First-principles data

hexagonal NbN (P-6m2), carbon trapped by the niobium vacancy, C in a 1N shell, host N pushed off the lattice, vacancy formation included, source CH<sub>4</sub>, product H<sub>2</sub>, removed Nb as the pure element; RPBE on rescaled r2SCAN geometries (remark: not checked against measurements); dissolution energy neglecting zero-point vibrations 7.34 eV; solution energy including r2SCAN zero-point energy 6.83 eV
orthorhombic RhSi (Pnma), iodine trapped by the silicon vacancy, I neighboring 6 Rh and 4 Si, vacancy creation included, reference states: I2(g) for added I, elemental silicon for removed Si; RPBE on rescaled r2SCAN geometries (remark: not checked against measurements); dissolution energy neglecting zero-point vibrations 3.91 eV; solution energy including r2SCAN zero-point energy 3.94 eV
amorphous Ta2O5, one Kr atom, at one cell's lowest site, centred 2.49 Å from the nearest atom of the undisturbed glass, closest contact Kr to O 2.79 Å; r2SCAN on r2SCAN+rVV10 geometries (remark: not checked against measurements; a learned potential made the glass); E(host + dissolved gas) − E(host) − E(free gas) 0.90 eV
hexagonal Os (P6<sub>3</sub>/mmc), point defect Sb<sub>Os</sub>; RPBE on r2SCAN geometries (remark: not checked against measurements); dissolution energy of Sb, referenced to bulk Sb 2.41 eV
tetragonal IrO<sub>2</sub> (P4<sub>2</sub>/mnm), point defect Rh<sub>O</sub>; optB86b-vdW on r2SCAN geometries (remark: not checked against measurements); solution energy of Rh relative to bulk Rh and O<sub>2</sub> 6.40 eV
cubic TaC (Fm-3m), point defect Fe<sub>C</sub>, element-rich limits at μ<sub>i</sub> = μ<sub>i</sub>(pure element) or where a vacancy formation energy reaches zero, other compounds neglected; r2SCAN (remark: not checked against measurements); solution energy of Fe under Ta-rich conditions, relative to bulk Fe 3.79 eV; solution energy of Fe under C-rich conditions, relative to bulk Fe 4.42 eV
cubic NbC (Fm-3m), point defect Zn<sub>C</sub>; PBEsol on r2SCAN geometries (remark: not checked against measurements; the ideal crystal is unstable in this method); solution energy of Zn relative to bulk Zn and diamond 3.12 eV
Nb4N3 (I4/mmm), Si on Nb's site, the lowest of the inequivalent sites, rich limits set by the pure elements or spontaneous vacancies, ignoring other compounds; RPBE on r2SCAN geometries (remark: not checked against measurements); solution energy of Si under Nb-rich conditions, relative to bulk Si 2.83 eV; solution energy of Si under N-rich conditions, relative to bulk Si 1.45 eV
hexagonal TiB<sub>2</sub> (P6/mmm), point defect C<sub>i</sub>, lowest-energy site, diamond reference for C; PBEsol on rescaled r2SCAN geometries (remark: not checked against measurements); dissolution energy neglecting zero-point vibrations 6.01 eV
tetragonal WSi<sub>2</sub> (I4/mmm), point defect Ir<sub>W</sub>; optB86b-vdW on r2SCAN geometries (remark: not checked against measurements; may not be converged with the cell's size); defect formation energy of dissolved Ir, chemical potentials fixed by bulk Ir and bulk W 1.17 eV
orthorhombic TiSi<sub>2</sub> (Cmcm), carbon trapped by the titanium vacancy, C adjacent to 3 Si and 2 Ti, including the cost of creating the vacancy, CH<sub>4</sub> as C source with H<sub>2</sub> as by-product, elemental reservoir for the removed Ti; PBEsol on rescaled r2SCAN geometries (remark: not checked against measurements); dissolution energy neglecting zero-point vibrations 6.09 eV; solution energy including r2SCAN zero-point energy 5.57 eV
cubic PtAl<sub>2</sub> (Fm-3m), point defect Be<sub>Pt</sub>, element-rich limits at μ<sub>i</sub> = μ<sub>i</sub>(pure element) or where a vacancy formation energy reaches zero, other compounds neglected; r2SCAN (remark: not checked against measurements); solution energy of Be under Pt-rich conditions, relative to bulk Be 2.90 eV; solution energy of Be under Al-rich conditions, relative to bulk Be 0.00 eV
Ta4N5 (I4/m), Au on N's site, the lowest of the inequivalent sites, rich limits set by the pure elements or spontaneous vacancies, ignoring other compounds; RPBE on r2SCAN geometries (remark: not checked against measurements); solution energy of Au under Ta-rich conditions, relative to bulk Au 3.05 eV; solution energy of Au under N-rich conditions, relative to bulk Au 4.47 eV